compound, system, theory, remark, result
reaction Ru(dmbd)(CO)3* → Ru(CH3C(CH2)C(CH2)CH2)(CO)3* + H* on Ru(10-15) precovered with 11.8 H per nm², "1.69 nm² cell, dmbd: 2,3-dimethylbutadiene", harmonic transition-state theory on rev-vdW-DF2, "this method missed its lab check on clean surfaces' barriers; an adsorbed state may be short-lived; it may split as it lands; may be too fast, as any rise to the separated fragments isn't counted", base-10 logarithm of the forward reaction rate constant in s⁻¹ at 200 °C -2.7; base-10 logarithm of the forward reaction rate constant in s⁻¹ at 300 °C -0.2; base-10 logarithm of the forward reaction rate constant in s⁻¹ at 400 °C 1.6
cyclo[CCHCHCHCHCH]* → cyclo[CCCHCHCHCH]* + H* on Rh(100), -, harmonic transition-state theory on r²SCAN+rVV10//rev-vdW-DF2, the same calculation in rev-vdW-DF2 missed its lab check on barriers, "base-10 logarithm of the forward reaction rate constant in s⁻¹ at 200 °C 8.9; base-10 logarithm of the forward reaction rate constant in s⁻¹ at 300 °C 9.7; base-10 logarithm of the forward reaction rate constant in s⁻¹ at 400 °C 10.3; log10 of the reverse rate constant in s⁻¹ at 300 °C, per site at unit coverages 7.7"